Computed values

## anatase TiO2
r2SCAN results
remark: doubtful: it includes the strain energy of another functional's geometry
energy relative to the Pbcn phase: -7.81 meV/atom

## ZrAl2CaO6 (space group P4/mmm)
MACE-MPA-0+D3(BJ) (machine-learned potential) results
remark: without LO-TO splitting
maximum zone-center phonon frequency (no LO-TO splitting): 843 1/cm

## Cd2PbP2 (space group P-4m2)
PET-MAD-S 1.6 (machine-learned potential) results
elastic constant C44: 5.78 GPa

## MoSe2, atomically thin sheet, +2.4% in-plane uniaxial strain perpendicular to the shortest lattice vector, other dimensions fixed
rSCAN results
electron affinity (EA): 4.27 eV

## SbAlSe2Te (space group R3m)
PET-OMAD-S+D3(BJ) (machine-learned potential) results
softest optical mode frequency at q = 0 (negative if unstable): 54.97 1/cm

## Al2GaP3 (space group Cc), +3.6% equibiaxial strain in (010), other strain components zero
LDA results
directionally averaged hole effective mass (harmonic mean): 0.262 mₑ

## TiHfPb2O6 (space group P4/mmm)
WC results
theoretical minimum direct band gap: 1.662 eV

## CSi2N4 (space group P2_1/m)
PET-OMAD-S (machine-learned potential) results
remark: without LO-TO splitting
maximum zone-center phonon frequency (no LO-TO splitting): 1197 1/cm